Compound	Space group	System	Theory	Remark	Result
TaP	Cmcm	+1% biaxial strain in the (001) plane	SevenNet-0 (machine-learned potential)	doubtful: it relaxed to a cell whose proportions differ from the given one's by over 8%	E(ε) − E(0) 1.766 meV atom⁻¹; average of the two in-plane principal stresses (tension taken as positive) 1.810 GPa
tungsten platinum germanide WPtGe	Pnma	-	PBEsol	-	lowest optical phonon frequency at Γ (imaginary shown as negative) 55.69 cm^-1